With HSE06, we obtain for AuNiSb [F-43m] a compression modulus of 123 GPa.
Calculations on Na2SrSnCl6 [R3] with PBEsol yield a compression modulus of 23 GPa.
Calculations on Nb2RuNiSn2 [I-42d] with PBEsol yield a compression modulus of 166 GPa.
Calculations on CoPdSi [F-43m] with PBEsol yield a compression modulus of 194 GPa.
With r²SCAN, we obtain for Sc3PTe2 [I4/mmm] a compression modulus of 61 GPa.
Calculations on Ir3Ga2Al [P4/mmm] with PET-OMat-S (machine-learned potential) yield a compression modulus of 215 GPa.
Calculations on VW2MoSi8 [Cmmm] with PET-OMat-S (machine-learned potential) yield a compression modulus of 201 GPa.
With PBEsol, we obtain for YTeI [P4/nmm] a compression modulus of 53 GPa.
With HSE06, we obtain for Ti4Zn [I4/mmm] (remark: doubtful: it relaxed to a cell whose proportions differ from the given one's by over 8%) a compression modulus of 122 GPa.
With MACE-MPA-0 (machine-learned potential), we obtain for BaSrPt2Ga2 [P-3m1] a compression modulus of 52 GPa.
Calculations on Si [Ia-3] (at 2 GPa) with r²SCAN yield a compression modulus of 102 GPa. In experiments on Si (Si-III (bc8), Ia-3), the bulk modulus is 117 GPa (pressure derivative fixed at 5, compression).
With HSE06, we obtain for Be2CdZnSe2S2 [C2] a compression modulus of 73 GPa.